Computed values

At the HSE06 + SOC level, holes in Bi4GeSe7 (space group P-3m1) shows a thermoelectric power at room temperature and a carrier density of 1e+18 cm⁻³ of 306 μV K⁻¹, a thermoelectric power at room temperature and a carrier density of 1e+19 cm⁻³ of 149 μV K⁻¹, a thermoelectric power at room temperature and a carrier density of 1e+20 cm⁻³ of 116 μV K⁻¹ and a thermoelectric power at room temperature and a carrier density of 1e+21 cm⁻³ of 40 μV K⁻¹. At the r²SCAN level, double perovskite MgBa2TeO6 (at 300 kelvin) shows a lattice contribution to the thermal conductivity of 7.7 W m⁻¹ K⁻¹, a kL (no isotope scattering) of 7.8 W m⁻¹ K⁻¹, a lattice thermal conductivity of a polycrystal with 100 nm grains of 4.8 W m⁻¹ K⁻¹, a thermal diffusivity α (lattice only) of 3.1 mm²/s, a volumetric heat capacity at constant volume of 2.46 MJ/(m³ K) and a heat-capacity-weighted anharmonic linewidth-to-frequency ratio in percent of 1.8.